Task: estimate the r2SCAN result for HfRePtSe6 (P3m1) (on the lattice of HfZrPtSe6).
Answer: net spin moment 0.31 μ_B/atom

Task: estimate the WC result for KMg4Sb3 (R-3m) (+2% biaxial strain in the (0001) plane).
Answer: cell volume per atom 31.0 Å³/atom

Q: What does r2SCAN give for BaSrZnTeO6 (Cm, no. 8)?
A: The cell volume per atom is 13.1 Å³/atom.

Task: estimate the HSE12s result for InAlTe2 (R-3m).
Answer: density of states within about 0.2 eV of the Fermi energy 0.216 states/eV per atom and ⟨vF⟩ 7.680 10⁵ m/s

Q: What does SCAN+rVV10 give for TeSe3O8 (Pm, no. 6)?
A: The cell volume per atom is 14.1 Å³/atom.

Q: What does MS1 give for ScZrAl4 (F-43m, no. 216)?
A: The cell volume per atom is 17.9 Å³/atom.

Q: What does GFN1-xTB (tight binding) give for Al5P4As (I-4m2, no. 119) (remark: without LO-TO splitting)?
A: The highest-frequency Γ mode without LO–TO splitting is 424 1/cm.

Task: estimate the PBEsol result for MgBe2Se3 (Cc, no. 9).
Answer: average high-frequency dielectric constant 5.753 and zero-frequency electronic refractive index (directional average) 2.399

Q: What does HSE06 give for Y2ZrN3 (C2/m)?
A: The density of states within about 0.4 eV of the Fermi energy is 0.156 states/eV per atom.

Q: What does PBEsol give for Al4P2AsSb (R3m, no. 160) (remark: doubtful)?
A: The lattice thermal conductivity in the c direction at 300 K is 13.79 W/(m K).

Q: What does r²SCAN+D3(BJ)-ATM give for Li2TiCl6 (R-3, no. 148)?
A: The cell volume per atom is 21.1 Å³/atom.

Task: estimate the HISS result for MoRhCu2 (P4/mmm, no. 123) (remark: doubtful: it relaxed to a cell whose proportions differ from the given one's by over 8%).
Answer: computed energy gap 0.00 eV

Q: What does r²SCAN+rVV10 give for CaAuC2 (Amm2, no. 38)?
A: The E_form is 0.15 eV/atom.

Task: estimate the PBEsol result for K5Li3O4 (P-43m, no. 215).
Answer: maximum phonon frequency at Γ (simulation cell) 396.0 1/cm

Q: What does BLYP give for BaBiSe3 (Imma, no. 74) (remark: doubtful: it includes the strain energy of another functional's geometry)?
A: The E_form is -0.84 eV/atom.

Q: What does HSE06 give for Ti3Mo2Al (P4/mmm)?
A: The density of states within about 0.2 eV of the Fermi energy is 0.689 states/eV per atom.

Task: estimate the PBEsol result for IrRhIn2 (Fm-3m, no. 225).
Answer: E_form -0.24 eV/atom

Task: estimate the PET-OMAD-S (machine-learned potential) result for CsAgAsCl6 (C2, no. 5) (+0.5% uniaxial strain along [001]).
Answer: lowest zone-centre optic mode frequency (negative when imaginary) 29.04 1/cm

Q: What does MS1 give for Cs2SrF4 (I4/mmm, no. 139)?
A: The E_form is -3.21 eV/atom.

Task: estimate the r²SCAN+SOC result for CaAuZn2Pb (I4mm, no. 107).
Answer: cell volume per atom 22.0 Å³/atom

Task: estimate the EV93 result for Cu2AlGaS4 (I-4, no. 82).
Answer: computed Eg (direct) 1.698 eV

Task: estimate the LDA result for P4SeS (P-1, no. 2).
Answer: E_form -0.08 eV/atom

Q: What does PET-OMat-S (machine-learned potential) give for MnRuAuAl (F-43m, no. 216)?
A: The E_form is -0.23 eV/atom.

Q: What does PBEsol give for Cs3Au2Br (Immm, no. 71) (remark: without LO-TO splitting)?
A: The highest-frequency Γ mode without LO–TO splitting is 79 1/cm.

Q: What does PBEsol give for Mg2Sc2Cu (I4/mmm) (-1.5% uniaxial strain along [100], other dimensions held)?
A: The density of states within about 0.2 eV of the Fermi energy is 0.893 states/eV per atom.

Q: What does SCAN+rVV10 give for Zr2N2O (I4/mmm, no. 139)?
A: The cell volume per atom is 17.7 Å³/atom.

Q: What does HSE06 give for Zr2TiPt3GeSi2 (Imm2, no. 44) (+0.75% shear strain between [010] and [001])?
A: The computed energy gap is 1.67 eV.

Q: What does LDA give for HfTaAl2 (Cmmm)?
A: The cell volume per atom is 16.8 Å³/atom.

Task: estimate the PBEsol on HSE06 bands + spin-orbit coupling result for InAlAsSb (Pmm2, no. 25) (-3.6% biaxial strain in the (100) plane).
Answer: electron mobility averaged over all directions at 300 K 821.7 cm²/Vs, average electron mobility in the strained plane at 300 K 726.2 cm²/Vs, 300 K electron mobility, perpendicular to the plane of strain 1013 cm²/Vs, μh (300 K, directional average) 759.4 cm²/Vs, mean in-plane hole mobility at 300 K (plane of strain) 997.7 cm²/Vs and hole mobility μ⊥ at 300 K (perpendicular to the strain plane) 282.6 cm²/Vs

Task: estimate the GW (G0W0@HSE06) result for CsN3 (R-3m, no. 166).
Answer: computed energy gap 6.67 eV

Q: What does r2SCAN give for B8 AlAs (-2.4% biaxial strain in the (0001) plane) (remark: doubtful)?
A: The E_strained − E_unstrained is 10.61 meV/atom.

Task: estimate the PBEsol result for HfMnFeP2 (F222, no. 22).
Answer: density of states within about 0.4 eV of the Fermi energy 0.599 states/eV per atom and maximum phonon frequency at Γ (simulation cell) 485.7 1/cm